HfSnO4 in I41/amd
functional: DFT (PBE)
remark: without LO-TO splitting
highest Γ-point phonon frequency: 814 cm⁻¹